Simulation summary

CuAu-I ordered InGaAs2 [P-4m2] by a calculation of effective masses (r2SCAN on HSE06's structure, without spin-orbit coupling) → conduction-band density of states effective mass 0.03 m_e, m*_DOS,h 0.81 m_e, direction-averaged hole mass 0.35 m_e, smallest splitting between the lowest and next conduction bands near the conduction band minimum 1.45 eV, smallest principal value of the conduction-band effective mass tensor 0.03 m_e, maximum directional electron effective mass 0.04 m_e
Pd5Ag4 (100) [I4/mmm, tetragonal] by r2SCAN meta-GGA → electron work function 4.58 eV
ScV2O6 [Cm, monoclinic] by r2SCAN+U → Debye average elastic wave velocity (v_m) 3.19 km/s, highest acoustic velocity v_max over all propagation directions 7.57 km/s, minimum sound velocity over all directions 1.76 km/s, polycrystalline acoustic impedance 17.4 MRayl, minimum lattice thermal conductivity at 300 K (Cahill model) 1.00 W/(m·K)
NaSc3(H2PO3)6(HPO3)2 [P-1] by r2SCAN+rVV10 → ρ 2.40 g/cm³, formation energy ΔE_cp relative to the most competing phases 4 meV per atom, cohesive energy 4.87 eV atom⁻¹
KMgAs [P4/nmm, tetragonal] by HSE06 hybrid DFT → calculated bandgap energy 1.92 eV
Nb2SiC [P6_3/mmc, hexagonal] by r2SCAN meta-GGA → enthalpy of formation -0.61 eV atom⁻¹
LaYZnAl3 [R3m, rhombohedral] by r2SCAN meta-GGA → total magnetic moment per atom 0.00 μB/atom
Ti4MnRu3 [P4/mmm, tetragonal] by r2SCAN+Gutzwiller → mass enhancement in the Gutzwiller approximation 1.09, Gutzwiller linear specific-heat coefficient γ per f.u. 8.9 mJ/(mol K²), Gutzwiller rms local moment √⟨m_z²⟩ at the most magnetic site 1.69 μB
InSnTe2 [R-3m, rhombohedral] by anisotropic Eliashberg theory in r2SCAN → anisotropic Eliashberg T_c (r2SCAN) 5.0 K
CsNiAsO4 [R-3] by Boltzmann equation in the hybrid HSE06 → relative coherence contribution to the lattice thermal conductivity at 300 K (BTE, HSE06) 6.28 %, avg. phonon linewidth/frequency (300 K, BTE, HSE06) 1.98 %
InAl2N3 [Cmc2_1, orthorhombic] by r2SCAN with independent particles and HSE06's gap → V_d 26.3, spread in the absorption edge across light polarizations 0.08 eV, high-frequency dielectric constant ε_∞ in the independent-particle approximation 4.64, theoretical maximum solar cell efficiency for a film 500 nm thick 0.4 %, absorption coefficient at 589 nm 0.00 per μm
Sc5MgIn3 [P63/mcm] by r2SCAN meta-GGA → solar absorption efficiency of a flat surface 46 %, light transmittance τ_v of a layer of thickness 10 nm under daylight illumination 31 %, plasmonic figure of merit −ε′/ε″ at 633 nm 0.06, optical reflectivity at a wavelength of 633 nm 51 %, mean imaginary relative permittivity ε″ due to interband transitions in the 800–2500 nm range 34.8, ⟨σ_abs⟩/V over the 700–1350 nm band for a small sphere in H₂O 5.6 μm² per μm³
AgZn2InSe4 [I-42m] by r2SCAN, static, by perturbation theory → largest static nonlinear optical coefficient d for parallel polarisations 42.25 pm/V, powder average of the second-order non-linear coefficient d at zero frequency 30.92 pm/V
BaZn(BO3)F (0001) [P-6, hexagonal] by r2SCAN+rVV10 (remark: may be polar) → E_surf 1.35 J m⁻²
Cs2BaBr4 [I-42d, tetragonal] by r2SCAN+rVV10 → ρ 4.47 g/cm³, formation energy ΔE_cp relative to the most competing phases 29 meV per atom, cohesive energy 3.63 eV atom⁻¹; vs observed: Cs2BaBr4 (phase not stated): density 4.4 g/cm³ (Eu-doped)
Cs2SnSb2S6 [P-3] by HSE06 hybrid DFT → calculated bandgap energy 1.99 eV
3R-AgScO2 by G0W0 from r2SCAN → calculated minimum direct gap minus fundamental gap from G0W0, excluding exciton binding 0.61 eV
LaMoO3 [Pnma, orthorhombic], temperature: 300 by r2SCAN+U → 4-phonon to total scattering rate ratio τ_4ph⁻¹/τ_tot⁻¹ for heat-carrying modes (phonon BTE, r2SCAN+U, 300 K) 8.0 %, Λ_50 (r2SCAN+U phonon BTE, 300 K) 46.0 nm
ordered In0.5Al0.5Sb [P-4m2, tetragonal] by r2SCAN+rVV10 (remark: without LO-TO splitting) → highest phonon wavenumber at q = 0 (without LO–TO splitting) 314 cm⁻¹
Bi2(SO4)3 [C2/c, monoclinic] by HSE06 hybrid DFT → static k value 15.3
Ba3Sb2P [P-62m, hexagonal] by strained cells' levels (r2SCAN, without spin-orbit coupling) → conduction-band deformation potential 2.8 eV
stannite CuZn2GaSe4 by HSE06 hybrid DFT → lattice thermal conductivity along the a axis at 300 K from the Boltzmann transport equation with HSE06 8.15 W/(m·K), b-axis lattice thermal conductivity at 300 K (HSE06, phonon BTE) 8.15 W/(m·K), HSE06 κ_ph(300 K) along the crystallographic c axis from the Peierls–Boltzmann equation 9.22 W/(m·K), thermal-conductivity-weighted median phonon mean free path at 300 K from HSE06 BTE calculations 134.3 nm, average isotopically pure lattice thermal conductivity at 300 K (BTE, HSE06) 8.64 W/(m·K), 4ph share of the total scattering rate of heat-carrying phonons at 300 K (HSE06 phonon BTE) 13.0 %
Na2In2GeSe6 [Cc, monoclinic] by derived from perturbation theory for the dielectric response (r2SCAN) → maximum refractive index n over all polarization directions 2.39, average transverse effective charge of indium 2.62 e
Ca5In2Sb6 (110) [Pbam, orthorhombic] by r2SCAN+rVV10 → E_surf 0.68 J m⁻²
HfB2O5 [P21/c] by r2SCAN0 → volume per atom 8.4 Å³ per atom
Cu2SiO3 [Cmc2_1, orthorhombic] by r2SCAN meta-GGA → shear modulus G 16 GPa, Young's modulus (Y) 45 GPa
SrCuSbOSe2 [P2_1/m, monoclinic] by r2SCAN+rVV10 → bulk modulus 56 GPa
Zr3GaC4 [Pm-3m, cubic] by r2SCAN meta-GGA → volume per atom 12.7 Å³ per atom
MgGa2SnN4 [Pc, monoclinic] by r2SCAN+rVV10 → total magnetic moment per atom 0.00 μB/atom
Sc3InS6 [R3, rhombohedral] by Boltzmann equation in r2SCAN → fractional contribution of intermode tunnelling to κ_ph at T = 300 K from the phonon Boltzmann equation in r2SCAN 10.09 %, anisotropy factor κ_lat(max)/κ_lat(min) at T = 300 K from the BTE with the r2SCAN meta-GGA 1.14, smallest principal value of the lattice thermal conductivity tensor at 300 K from the Boltzmann transport equation with r²SCAN 2.73 W/(m·K), mean phonon Γ/ω at 300 K (r2SCAN BTE) 2.32 %, BTE-calculated mean phonon thermal conductivity κ_ph at 300 K using the r²SCAN functional 2.86 W/(m·K), direction-averaged κ_L (r2SCAN, 300 K, 50 nm grains) 1.6 W/(m·K)
ordered Cd0.75Zn0.25Se [P-43m, cubic] by r2SCAN meta-GGA → calculated bandgap energy 1.17 eV
BiZrO4 [P-1] by Meep, on r2SCAN with the gap of HSE06 → efficiency η of a metalens zone (λ = 633 nm) 51.5 %